First-principles data

Task: estimate the GGA-PBEsol result for RbTlCuAuI4 in C2 (+1% uniaxial strain along [100], other dimensions held).
Answer: energy relative to the unstrained cell 0.285 meV/atom and uniaxial stress, positive in tension 0.240 GPa

Task: estimate the r²SCAN result for rock-salt NaBr in Fm-3m, #225 (+1.12% shear, axes [110] and [001]).
Answer: energy relative to the unstrained cell 0.112 meV/atom and shear stress 0.122 GPa

Task: estimate the PET-MAD-S 1.6 (machine-learned potential) result for L12 Ag3In (+2.25% shear, axes [001] and [110]).
Answer: energy relative to the unstrained cell 0.947 meV/atom and shear stress 0.716 GPa

Task: estimate the r2SCAN+SOC result for MgHgZn2Se4 in P-4m2, #115 ((001)-plane biaxial strain: -1.5%).
Answer: energy relative to the unstrained cell 2.181 meV/atom and mean in-plane stress, positive in tension -0.940 GPa

Task: estimate the GGA-PBEsol result for chalcopyrite CuAlTe2 ((001)-plane biaxial strain: -2.4%).
Answer: energy relative to the unstrained cell 7.208 meV/atom and mean in-plane stress, positive in tension -1.836 GPa

Task: estimate the r2SCAN+D3(BJ) result for AcHgO6I in P312, #149 ((0001)-plane biaxial strain: -3%).
Answer: energy relative to the unstrained cell 19.12 meV/atom and mean in-plane stress, positive in tension -6.578 GPa

Q: What does r²SCAN give for Ga2Se2Te in I41md, #109 (ε = -3% along [001], all other strain components zero)?
A: The energy relative to the unstrained cell is 3.856 meV/atom and the uniaxial stress, positive in tension is -1.451 GPa.

Task: estimate the GGA-PBEsol result for GaAl6P4As3 in R3m, #160 ((11-20)-plane biaxial strain: -2%).
Answer: energy relative to the unstrained cell 8.835 meV/atom and mean in-plane stress, positive in tension -3.338 GPa

Task: estimate the r²SCAN result for PbNb2O6 in C2/m, #12 ((001)-plane biaxial strain: -3%).
Answer: energy relative to the unstrained cell 16.16 meV/atom and mean in-plane stress, positive in tension -5.769 GPa

Task: estimate the r²SCAN result for Pb4SSe2Te in P2/m, #10 ((001)-plane biaxial strain: -1.6%).
Answer: energy relative to the unstrained cell 3.584 meV/atom and mean in-plane stress, positive in tension -1.201 GPa

Task: estimate the r²SCAN result for Mg3ZnO4 in C2/m, #12 ((100)-plane biaxial strain: +0.75%).
Answer: energy relative to the unstrained cell 1.250 meV/atom and mean in-plane stress, positive in tension 2.990 GPa

Task: estimate the PET-OMAD-S (machine-learned potential) result for MgPb3Sn2Se6 in P3m1, #156 (+3.6% shear, axes [11-20] and [1-100]).
Answer: energy relative to the unstrained cell 2.614 meV/atom and shear stress 0.867 GPa

Task: estimate the r²SCAN result for AlBP2 in P3m1, #156 (ε = +2% along [11-20], all other strain components zero).
Answer: energy relative to the unstrained cell 3.904 meV/atom and uniaxial stress, positive in tension 3.918 GPa

Task: estimate the LDA result for Mg2CdHgS2Se2 in Pmm2, #25 ((010)-plane biaxial strain: +3%).
Answer: energy relative to the unstrained cell 11.75 meV/atom and mean in-plane stress, positive in tension 2.608 GPa

Q: What does r²SCAN give for coloradoite (HgTe) ((110)-plane biaxial strain: +1%)?
A: The energy relative to the unstrained cell is 1.350 meV/atom and the mean in-plane stress, positive in tension is 0.627 GPa.

Task: estimate the GGA-PBEsol result for stannite-type Cu2HgSiTe4 ((110)-plane biaxial strain: +3%).
Answer: energy relative to the unstrained cell 14.38 meV/atom and mean in-plane stress, positive in tension 2.781 GPa